Crystal & Space group & Case & Functional & Remark & Result \\
\hline
HfNiP & No. 187 & - & PET-OMAD-S (machine-learned potential) & - & lowest optical phonon at the zone centre (negative if imaginary) 123.3 cm⁻¹ \\
ZnCd$_2$O$_3$ & No. 9 & - & MACE-MPA-0 (machine-learned potential) & - & lowest optical phonon at the zone centre (negative if imaginary) 51.87 cm⁻¹ \\
ZnTe & No. 186 & pressure: 4 GPa & HSE06 & - & lowest optical phonon at the zone centre (negative if imaginary) 25.55 cm⁻¹ \\
InAl$_3$Sb$_2$As$_2$ & No. 8 & (010) in-plane biaxial strain of +1.6% & PET-MAD-S 1.6+D3(BJ) (machine-learned potential) & - & lowest optical phonon at the zone centre (negative if imaginary) 43.72 cm⁻¹ \\
MgHgTe$_2$ & No. 31 & pressure: 1 GPa & PET-MAD-S 1.6 (machine-learned potential) & - & lowest optical phonon at the zone centre (negative if imaginary) 18.04 cm⁻¹ \\
NaLi$_2$V$_3$O$_6$ & No. 8 & - & r²SCAN & - & lowest optical phonon at the zone centre (negative if imaginary) 216.5 cm⁻¹ \\
B$_4$N$_2$PAs & No. 156 & sheared by +1.5% between the [11$\bar{2}$0] and [0001] axes & PET-MAD-S 1.6 (machine-learned potential) & - & lowest optical phonon at the zone centre (negative if imaginary) 138.1 cm⁻¹ \\
PdAuAgSn & No. 119 & - & GGA-PBEsol & - & lowest optical phonon at the zone centre (negative if imaginary) 87.30 cm⁻¹ \\
FeSi-type PtAl & - & +2.4% uniaxial deformation along [111] & MACE-MPA-0 (machine-learned potential) & - & lowest optical phonon at the zone centre (negative if imaginary) 82.34 cm⁻¹ \\
SiGe & No. 38 & sheared by +1.5% between the [100] and [001] axes & HSE06 & - & lowest optical phonon at the zone centre (negative if imaginary) 75.66 cm⁻¹ \\
In$_4$NSbPAs & No. 8 & -0.75% uniaxial deformation along [010] & GGA-PBEsol & - & lowest optical phonon at the zone centre (negative if imaginary) 36.95 cm⁻¹ \\
Sr$_2$NbO$_4$ & No. 139 & pressure: 10 GPa & HSE06 & - & lowest optical phonon at the zone centre (negative if imaginary) 112.3 cm⁻¹ \\
Sr2MgAlIn2 & Cm & +1.5% uniaxial strain along [010] & r²SCAN & - & lowest optical phonon at the zone centre (negative if imaginary) 65.32 cm⁻¹ \\
Sr$_2$PdPtAs$_2$ & No. 7 & - & HSE06 & - & lowest optical phonon at the zone centre (negative if imaginary) 63.88 cm⁻¹ \\
BaGeTe2 & R-3m & - & GGA-PBEsol & - & lowest optical phonon at the zone centre (negative if imaginary) 51.23 cm⁻¹; mean electronic relative permittivity 13.00; long-wavelength refractive index (mean over directions) 3.605 \\
GaAsO4 & Cmmm & - & r²SCAN & - & lowest optical phonon at the zone centre (negative if imaginary) 143.5 cm⁻¹; mean electronic relative permittivity 4.157; long-wavelength refractive index (mean over directions) 2.039 \\
Hf$_2$SSe$_3$ & No. 12 & - & rVV10 & - & lowest optical phonon at the zone centre (negative if imaginary) 40.23 cm⁻¹ \\
SnPtS$_2$Te$_2$ & No. 10 & - & optB88-vdW & - & lowest optical phonon at the zone centre (negative if imaginary) 71.52 cm⁻¹ \\
W$_4$Mo$_3$ & No. 160 & - & GGA-PBEsol & - & lowest optical phonon at the zone centre (negative if imaginary) 140.3 cm⁻¹; resistivity from phonons at 300 K (in the basal plane) 5.927 μΩ cm; resistivity from phonons at 300 K (along c) 5.854 μΩ cm; electron-phonon coupling constant λ 0.334; electrons' mean free path at 300 K 14.27 nm \\
In2AlBP4 & Amm2 & - & r²SCAN & - & lowest optical phonon at the zone centre (negative if imaginary) 59.66 cm⁻¹ \\
Zn$_5$Cu$_4$ & No. 139 & in the unit cell of Au$_5$Cu$_4$ & GGA-PBEsol & - & lowest optical phonon at the zone centre (negative if imaginary) 49.31 cm⁻¹ \\
Al$_2$S$_3$ & No. 12 & in the unit cell of Ga$_2$S$_3$ & HSE06+D3(BJ) & - & lowest optical phonon at the zone centre (negative if imaginary) 65.36 cm⁻¹ \\
MgHgO$_2$ & No. 15 & - & r²SCAN & - & lowest optical phonon at the zone centre (negative if imaginary) 40.85 cm⁻¹ \\
HfTiOS & No. 186 & - & MACE-MPA-0 (machine-learned potential) & doubtful: it relaxed to a cell whose proportions differ from the given one's by over 8% & lowest optical phonon at the zone centre (negative if imaginary) 52.77 cm⁻¹ \\
MgLaNO & Pmc21 & - & r²SCAN & - & lowest optical phonon at the zone centre (negative if imaginary) 88.61 cm⁻¹ \\
NiAgIn$_4$ & No. 123 & - & HSE06 & - & lowest optical phonon at the zone centre (negative if imaginary) 70.62 cm⁻¹ \\
Ca$_2$InCuP$_2$ & No. 187 & - & GGA-PBEsol & - & lowest optical phonon at the zone centre (negative if imaginary) -142.9 cm⁻¹ \\
Pt5PdSi3 & Amm2 & - & GGA-PBEsol & - & lowest optical phonon at the zone centre (negative if imaginary) 44.22 cm⁻¹ \\
Sn$_4$Se$_3$Te & No. 166 & (0001) in-plane biaxial strain of +0.75% & r²SCAN & - & lowest optical phonon at the zone centre (negative if imaginary) -61.57 cm⁻¹ \\
C49 ZrSi$_2$ & - & pressure: 9 GPa & HSE06 & - & lowest optical phonon at the zone centre (negative if imaginary) 176.5 cm⁻¹ \\
La$_6$IrO$_{12}$ & No. 148 & - & HSE06 & - & lowest optical phonon at the zone centre (negative if imaginary) 83.57 cm⁻¹ \\
ThCdNAs & R-3m & +0.75% uniaxial strain along [11-20] & GGA-PBEsol & - & lowest optical phonon at the zone centre (negative if imaginary) 61.38 cm⁻¹ \\